{"compound": "WSSe", "space_group": "P-3m1", "system": "sheet, 3 layers", "method": "PBE+D3(BJ)", "remark": "doubtful", "CBM depth below vacuum [eV]": 4.29}
{"compound": "ordered AlP₀.₅As₀.₅", "space_group": "P4̄m2", "system": "neutral vacancy on the As sublattice (VAs), simulation box of 64 atoms", "method": "HSE06 hybrid DFT", "theoretical HOMO-LUMO gap [eV]": 0.631, "total magnetic moment per cell [Bohr magnetons]": 1, "maximum atom-resolved spin moment [Bohr magnetons]": 0.041}
{"compound": "α-bismuth iron oxide", "system": "neutral Bi on the Fe site (BiFe), 30-atom supercell, referenced to the pure elements", "method": "DFT (PBEsol)", "remark": "doubtful", "defect formation enthalpy ΔHf [eV]": 2.66}
{"compound": "chalcopyrite cadmium silicon diarsenide", "space_group": "I4̄2d", "system": "(110) surface plane, 4.2 Å thick film", "method": "r2SCAN meta-GGA", "CBM depth below vacuum [eV]": 4.37, "experimental value": "CdSiAs2 (chalcopyrite, I-42d): electron affinity 3.85 eV"}
{"compound": "ZrSiC2", "space_group": "P63mc", "system": "(10-10) surface, 5.7 Å film", "method": "DFT-LDA", "CBM depth below vacuum [eV]": 3.22}
{"compound": "wurtzite cadmium monosulfide", "space_group": "P6₃mc", "system": "(101̄0) surface plane, 10.9 Å thick film", "method": "revPBE", "theoretical minimum direct band gap [eV]": 1.558, "experimental value": "bulk CdS (hexagonal, P63mc): band gap 2.42 eV"}
{"compound": "diamond cubic Si", "space_group": "Fd-3m", "system": "neutral O interstitial, 54-atom cell, from the pure elements", "method": "DFT (PBE)", "defect formation enthalpy ΔHf [eV]": -2.37}
{"compound": "monoclinic NaOH", "space_group": "P21/m", "system": "(010) surface, 8.4 Å film", "method": "revPBE", "remark": "doubtful: it includes the strain energy of another functional's geometry", "surface formation energy [J/m^2]": 0.32}